| crystal | space group | system | functional | result |
|---|---|---|---|---|
| 2H-tantalum(IV) sulfide | - | sheet, 2 layers thick | PBE | density of states within about 0.2 eV of the Fermi level 0.740 states/eV per atom |
| orthorhombic MgSiN2 | Pna21 | C substituting for N (site 1 of 2), 1 in 16 | LDA | lattice constant a 5.306 Å; lattice constant b 6.435 Å; lattice constant c 4.954 Å; mean distance from the doped site to its 2 nearest neighbours 1.819 Å; change in volume per atom 1.254 % |
| AlBSb2 | R3m | (11-20) slab, 6.0 Å thick | r2SCAN | density of states within about 0.2 eV of the Fermi level 0.185 states/eV per atom |
| cubic sodium selenoantimonate | I-43m | neutral Na vacancy, 32-atom supercell | PBEsol | theoretical widest gap near the Fermi level 0.881 eV; theoretical gap between filled and empty levels 0.000 eV |